Task: estimate the rev-vdW-DF2 result for Mo(111) with subsurface interstitial H (hydrogen overlayer of 15.5 atoms/nm² (8 per cell), most loosely bound atom at its most stable interstitial site within a depth of 2.15 Å, others left adsorbed).
Answer: vibrational frequency of H in the fixed host (lowest of three modes) 831 cm⁻¹, vibrational frequency of H in the fixed host (middle of three modes) 1078 cm⁻¹ and vibrational frequency of H in the fixed host (highest of three modes) 1455 cm⁻¹

Q: What does rev-vdW-DF2 give for the saddle point for H migration into the Rh(100) surface (the least strongly bound of 15.5 H/nm² adsorbed atoms (9 per cell), the others staying on the surface, on the path between its preferred site in the top 2.15 Å and its preferred site 2.15 to 4.3 Å below the surface)?
A: The vibrational frequency of H in the fixed host (lower of two modes across the path) is 1543 cm⁻¹ and the vibrational frequency of H in the fixed host (higher of two modes across the path) is 1605 cm⁻¹.

Q: What does r2SCAN give for an excess hydrogen atom in a-Ta₅₀C₂₅N₂₅ (strongest binding site in one cell, Ta neighbor distances 1.90/2.05/2.15 Å) (remark: a learned potential made the glass)?
A: The vibrational frequency of H in the fixed host (lowest of three modes) is 851 cm⁻¹, the vibrational frequency of H in the fixed host (middle of three modes) is 941 cm⁻¹ and the vibrational frequency of H in the fixed host (highest of three modes) is 1452 cm⁻¹.